oxidation by aqueous HO2⁻ of the Ge–Ge bond in germanium modeled as a GeH2(GeH3)–GeH3 cluster (single-step oxidation in 1 M etchant, 2 extra water molecules treated explicitly) was studied in PBE0-D3(BJ)/SMD//B3LYP-D4 (remark: this method missed its lab check; ωB97M-V's barriers for Ge and SiGe are far above those from measured etch rates), where its ΔG‡(25 °C, largest rise from reactants or any earlier minimum) equals 109.8 kJ mol⁻¹ and its log10 of the pseudo-first-order Eyring rate constant per bond in s⁻¹ at 25 °C and 1 mol/L etchant equals -6.4.

Within r2SCAN+rVV10, Cl/Ru(10-10) with 13.1 Cl atoms nm⁻² adsorbed on the originally clean surface (0.92 nm² surface cell) (remark: a rebuilt layer, which a real surface needn't reach; r2SCAN+rVV10's magnetism here may be an artefact; this method missed its lab check on level shifts) is found to have a vacuum level relative to the Fermi level of 6.30 eV and a change in surface work function compared with the surface before modification of 1.44 eV.

The Ti_Al–O_Ni pair with O off-center in AlNi (Pm-3m) (CsCl structure, 108-atom host supercell, relaxed distance 1.97 Å, ideal site distance 2.48 Å, 3 common host neighbors, O with 3 Al and 1 Ni neighbors) was studied in DFT-r2SCAN, where its d_min(O-Al) equals 1.95 angstrom and its offset Δr(O) from the lattice site equals 1.21 angstrom.

Within LAK on r2SCAN geometries, a Zn atom (neighbours O at 1.93, 1.94 and 2.01 Å; H at 1.68 Å; nearest metal Zn at 3.03 Å; 1.68 Å from the defect) at an O vacancy holding one H (charge +1; as H on metal; the missing O was bonded to 2 In and 2 Zn; nearest metals Zn at 1.9 Å, Zn at 1.9 Å, In at 2.1 Å, In at 2.5 Å and Zn at 3.7 Å) in amorphous In-Ga-Zn oxide (In:Ga:Zn = 3:1:1) (remark: such values missed their lab check; a learned potential made the glass) is found to have a ⁶⁷Zn NMR quadrupolar coupling parameter C_Q of -9.0 MHz and a η (EFG) of 0.55.